Calculated properties

crystal  space group  functional  result
LaLuO₅S₂Ti₂  I4mm  r2SCAN  theoretical band gap 1.03 eV
Bi₃LiSn  P2₁/m  r2SCAN+rVV10  magnetic moment 0.00 μB per atom
Be₂CuNi₂Sc  Cmmm  r2SCAN  phonon-limited resistivity at 300 K along the best direction in r2SCAN 8.05 μΩ cm; ratio of the highest to the lowest resistivity by direction in r2SCAN 2.31; phonon-limited resistivity at 77 K by Ziman's formula in r2SCAN 1.29 μΩ cm; rise of the phonon-limited resistivity with temperature at 300 K in r2SCAN 0.408 % per K; Drude lifetime of the electrons at 300 K in r2SCAN 13.8 fs; plasma energy in r2SCAN 5.44 eV
Ga₆S₄Se₄Te  Pmmn  HSE06+D3  theoretical band gap 1.41 eV